First-principles data

When Sr2NiSn6 (P-3m1) is calculated with r2SCAN, the unscreened Drude plasma energy is 4.54 eV, the smallest eigenvalue of the unscreened plasma frequency tensor is 4.03 eV, the lowest plasmon excitation energy is 12.80 eV, the plasmonic quality factor −ε_1/ε_2 at 633 nm is 0.34, the solar absorptance α_s (opaque) is 35 % and the visible light transmittance of a 10 nm film is 21 %.

When CuTlTe (P-6m2) is calculated with r²SCAN+rVV10, the unscreened Drude plasma energy is 1.81 eV, the smallest eigenvalue of the unscreened plasma frequency tensor is 1.37 eV, the lowest plasmon excitation energy is 12.15 eV, the solar absorptance α_s (opaque) is 64 %, the visible light transmittance of a 10 nm film is 34 % and the hyperbolic window width is 0.04 eV.

When Ga2CuSc2 (C2/m) is calculated with r2SCAN, the unscreened Drude plasma energy is 2.97 eV, the smallest eigenvalue of the unscreened plasma frequency tensor is 2.37 eV, the lowest plasmon excitation energy is 14.18 eV, the plasmonic quality factor −ε_1/ε_2 at 633 nm is 0.21, the solar absorptance α_s (opaque) is 44 % and the visible light transmittance of a 10 nm film is 35 %.

When AuHf2Sb3 (P-4m2) is calculated with r2SCAN, the unscreened Drude plasma energy is 4.42 eV, the smallest eigenvalue of the unscreened plasma frequency tensor is 2.39 eV, the lowest plasmon excitation energy is 16.78 eV, the plasmonic quality factor −ε_1/ε_2 at 633 nm is 0.12, the solar absorptance α_s (opaque) is 46 % and the visible light transmittance of a 10 nm film is 32 %.

We ran r2SCAN on CaPd4As3 (P4/mmm) and found that its unscreened Drude plasma energy is 4.83 eV, its smallest eigenvalue of the unscreened plasma frequency tensor is 4.58 eV, its lowest plasmon excitation energy is 14.45 eV, its solar absorptance α_s (opaque) is 45 %, its visible light transmittance of a 10 nm film is 36 % and its hyperbolic window width is 0.00 eV.

When Pd8Sc2Te (P4/mmm) is calculated with r2SCAN, the unscreened Drude plasma energy is 3.15 eV, the smallest eigenvalue of the unscreened plasma frequency tensor is 2.96 eV, the lowest plasmon excitation energy is 9.05 eV, the solar absorptance α_s (opaque) is 42 %, the visible light transmittance of a 10 nm film is 15 % and the hyperbolic window width is 0.00 eV.

When IrZr3 (I-42m) is calculated with r2SCAN, the unscreened Drude plasma energy is 2.01 eV, the smallest eigenvalue of the unscreened plasma frequency tensor is 1.91 eV, the plasmonic quality factor −ε_1/ε_2 at 633 nm is 0.19, the solar absorptance α_s (opaque) is 38 %, the visible light transmittance of a 10 nm film is 21 % and the average interband contribution to Im(ε) in the 800–2500 nm range is 57.

When La2NiPdC (P4/mmm) is calculated with r2SCAN, the unscreened Drude plasma energy is 3.81 eV, the smallest eigenvalue of the unscreened plasma frequency tensor is 3.25 eV, the lowest plasmon excitation energy is 7.59 eV, the solar absorptance α_s (opaque) is 49 %, the visible light transmittance of a 10 nm film is 26 % and the hyperbolic window width is 0.00 eV.